First-principles data

Task: estimate the DFT-PBEsol result for ScMn2Si2 in I4/mmm.
Answer: magnetic moment per atom 0.67 μB per atom

Task: estimate the GW (G₀W₀@HSE06) result for vanadium(V) oxide in P-1.
Answer: computed band-gap energy 4.08 eV
In the lab, V2O5 (Pmmn) shows a band gap of 2.17 eV (n-type, bulk oxide).

Q: What does DFT (r2SCAN) give for LiCd2AlO4 in I-42m?
A: The D_calc is 5.116 g/cm³, the mean nearest-neighbour distance is 1.916 Å, the lattice parameter a is 4.726 Å, the c lattice constant is 9.382 Å and the average distance from the Cd site to its 4 nearest neighbors is 2.178 Å.

Task: estimate the DFT (r2SCAN) result for YNiRh in P-6m2.
Answer: Fermi velocity averaged over the Fermi surface 1.559 10⁵ m/s, modulus of rigidity (Hill average) 43.74 GPa, Hill-averaged Young's modulus 117.3 GPa, elastic modulus C11 228.1 GPa, elastic modulus C12 144.0 GPa and elastic modulus C13 74.79 GPa

Q: What does DFT (r2SCAN) give for Mg2La2Ag3AuGa2 in C2?
A: The near-Fermi-level density of states (DOS, window half-width ≈ 0.2 eV) is 0.632 states/eV per atom.

Task: estimate the r2SCAN+D3(BJ) result for ZrMoS4 in R3m.
Answer: average volume per atom 19.9 Å3/atom

Q: What does DFT-PBEsol give for Mn4RhAu3 in I4/mmm (remark: not the ground state)?
A: The computed band-gap energy is 0.00 eV.

Q: What does DFT (r2SCAN) give for BePbSn2Te4 in P2/m?
A: The D_calc is 6.664 g/cm³, the mean nearest-neighbour distance is 2.916 Å, the lattice parameter a is 7.459 Å, the b lattice parameter is 4.439 Å, the c lattice constant is 7.654 Å and the conventional-cell β is 108.6 °.

Q: What does TASK give for gallium(III) nitride in R3m (biaxially strained by +1.6% in the (0001) plane)?
A: The computed minimum direct band gap is 2.624 eV.
When unstrained GaN (wurtzite, P63mc) is measured, the band gap is 3.44 eV (300 K).

Q: What does SevenNet-0 (machine-learned potential) give for Pd6GeSi2 in P-62m (remark: doubtful: it relaxed to a cell whose proportions differ from the given one's by over 8%)?
A: The bulk modulus B0 is 157 GPa.

Q: What does hybrid DFT (HSE06) give for L12 Ni3Ge in Pm-3m (-4.5% biaxial strain in the (111) plane)?
A: The frequency of the lowest Γ-point optical mode (negative values denote imaginary frequencies) is 142.4 cm⁻¹.

Task: estimate the DFT (LDA) result for Ca2NiIn in P4/mmm.
Answer: near-Fermi-level density of states (DOS, window half-width ≈ 0.4 eV) 0.672 states/eV per atom